- HCO on CO-precovered Ru(0001) (9.8 CO/nm²), 1.02 nm² cell: r2SCAN+rVV10//rev-vdW-DF2 (remark: the same calculation in rev-vdW-DF2 missed its lab check on clean surfaces) ΔE$_f$ (vs. CH$_4$(g), H$_2$O(g), H$_2$(g)) 1.49 eV